the reaction CF2O* → CF2* + O* on Mo(110) was studied in harmonic transition-state theory on optB88-vdW//rev-vdW-DF2 (remark: the same calculation in rev-vdW-DF2 missed its lab check on barriers), where its log10 of the forward rate coefficient in s⁻¹ at 200 °C equals 11.9, its log10 of the forward rate coefficient in s⁻¹ at 300 °C equals 12.1, its log10 of the forward rate coefficient in s⁻¹ at 400 °C equals 12.2, its log10 of the reverse rate coefficient in s⁻¹ per surface site at 300 °C, for unit coverages of the reacting species equals 2.4 and its log10 of the reaction probability per gas-surface collision at 300 °C equals 0.0.
Cu3Au-type TiPt$_3$ (geometry optimized at the r²SCAN level) was studied in PBEsol, where its ballistic conductance per unit area across the (001) plane equals 0.201 ×10¹⁵ S/m², its ballistic conductance per unit area across the (110) plane equals 0.217 ×10¹⁵ S/m² and its ballistic conductance per unit area across the (111) plane equals 0.221 ×10¹⁵ S/m².